DFT results

Formula & Space group & System & Functional & Remark & Result \\
\hline
Ni4ZnO5 & Immm & +3% biaxial strain in the (001) plane, other dimensions held & DFT (PBE) & - & calculated energy band gap 0.00 eV \\
trigonal Ba$_{3}$ZrHf$_{2}$O$_{9}$ & P-3m1 & - & DFT (r2SCAN) & doubtful & directionally averaged hole effective mass (harmonic mean) 1.281 mₑ \\